First-principles data

* SrPt₃ [#166], neutral V_Sr (16-fold site), calculated in a cell of 36 atoms: r²SCAN-L density of electronic states g(E) within roughly 0.4 eV on either side of the Fermi level 0.586 states/eV per atom
* In₂GaAlAs₄ [#160], Ge_Al, 1 out of 4: PBEsol substitution energy 1.25 eV
* Co4Ni5Pt [Amm2]: HSE06 calculated E_gap 0.00 eV
* K₂Mo₃As₃ [#187], neutral As_Mo (site 1 of 2), calculated in a cell of 32 atoms: r2SCAN average outward relaxation of the first-neighbor shell around the defect 0.102 Å, largest atomic shift in the host crystal 0.276 Å